Simulation summary

Sr-doped rock-salt CaO (2 Sr replacing Ca in 16 formula units), one quasi-random cell, stress-free, space group Fmmm by r2SCAN+rVV10 (remark: not checked against measurements) -> share of O in the valence band edge 0.97, share of Ca in the conduction band edge 0.81, share of Sr in the conduction band edge 0.16
(110) superlattice composed of the perovskites SrZrO3 and BaZrO3, layers alternately 1 and 1 cation planes thick, unstressed cell, SG P42/nmc by r2SCAN+rVV10 (remark: not checked against measurements) -> share of O in the valence band edge 0.97, share of Zr in the conduction band edge 0.87, share of Sr in the conduction band edge 0.06